compound & case & theory & remark & lowest segregation energy, referenced to a substitutional site in bulk RuAl (negative values favour segregation) [eV] \\
\hline
Ni in place of Ru at the Σ = 7 (321) symmetric tilt grain boundary (tilt axis [-111]) in CsCl-type RuAl & one solute atom per 1.00 nm² & PBEsol & not checked against measurements & -0.56 \\